Calculated properties

* ZnMnAsO in P4/nmm, neutral O interstitial, 32-atom cell: PBEsol+DMFT largest screened d-shell local moment in the paramagnetic phase 4.640 μ_B, max. instantaneous d moment 4.678 μ_B
* Sr2Cu2CoO2S2 (100) surface in I4/mmm, thickness t = 3.8 Å: PBEsol+DMFT largest screened d-shell local moment in the paramagnetic phase 1.958 μ_B, max. instantaneous d moment 2.023 μ_B
* MnFe2ZnN in P4/mmm, Co-on-Fe substitution, 1 out of 12: PBEsol+DMFT largest screened d-shell local moment in the paramagnetic phase 1.907 μ_B, max. instantaneous d moment 2.600 μ_B
* SnCo3Ge2 in P6/mmm, neutral Ge vacancy, 36-atom cell: PBEsol+DMFT largest screened d-shell local moment in the paramagnetic phase 0.192 μ_B, max. instantaneous d moment 1.395 μ_B